Compound & Space group & Case & Functional & Remark & Phononic thermal conductivity kph at 200 K [W m⁻¹ K⁻¹] & Phononic thermal conductivity kph at 400 K [W m⁻¹ K⁻¹] & Phononic thermal conductivity kph at 600 K [W m⁻¹ K⁻¹] \\
\hline
c-boron nitride & - & Cr at an interstitial site (Cr(i)), neutral point defects, number density 1·10²⁰ cm⁻³ & PBEsol (partly with r2SCAN force constants) + T-matrix and Boltzmann transport & the same calculation in r2SCAN missed its lab check; may not be converged in the phonon mesh; from a small supercell, whose images affect the defect strongly; rough, as a distortion around the defect is nearly unstable & 192 & 178 & 172 \\
zinc-blende aluminum arsenide & - & B atom occupying an As lattice site (B(As)), neutral defect with 2 unpaired electrons, concentration 1 × 10²⁰ cm⁻³ & r2SCAN + T-matrix and Boltzmann transport & this method missed its lab check; leaves out scattering by the defect's spin or reorientation; rough, as its electronic state depends on the k-points; sensitive to a small gap between the defect's levels & 24.6 & 18.0 & 14.3 \\
rutile tin dioxide & P42/mnm, no. 136 & Li at an interstitial site (Li(i)), defect charge +1, conc. 1E20 cm-3, w/o free-carrier scattering, directional avg. & HSE06 (partly with r2SCAN force constants) + T-matrix and Boltzmann transport & the same calculation in r2SCAN missed its lab check on dopants that give free carriers; the defect's scattering is probably a little low & 63.8 & 29.8 & 19.4 \\
ZnInGaO4 (indium gallium zinc oxide) & R3m, no. 160 & Ce atom occupying a Zn lattice site (Ce(Zn)), modeled as ordered, 1 x 10^20 defects per cm^3 of charge +2, ignoring phonon scattering by free carriers, mean over all directions & HSE06 (partly with r2SCAN force constants) + T-matrix and Boltzmann transport & the same calculation in r2SCAN missed its lab check on dopants that give free carriers; the defect's scattering is probably a little low; the real, disordered material conducts heat much less well & 22.3 & 11.6 & 8.03 \\
wurtzite beryllium oxide & P63mc, no. 186 & P atom occupying a Be lattice site (P(Be)), defect charge +1, conc. 1E20 cm-3, w/o free-carrier scattering, directional avg. & r2SCAN + T-matrix and Boltzmann transport & this method missed its lab check on dopants that give free carriers; the defect's scattering is probably a little low & 129 & 101 & 77.9 \\